crystal & symmetry & system & theory & result \\
\hline
BiSb3Se4Te2 & Pm & sheet, 2 layers & r²SCAN+D3(BJ) & mean nearest-neighbor separation 2.816 Å; geometric thickness (center to center of the outermost atoms) 17.19 Å; mean layer spacing 9.949 Å \\
ordered Ga0.5Al0.5N (11-20) surface & R3m & d_slab = 9.4 Å & r2SCAN & mean nearest-neighbor separation 1.859 Å; distance between the top and bottom atomic planes of the slab 7.959 Å; shortest interatomic distance 1.785 Å \\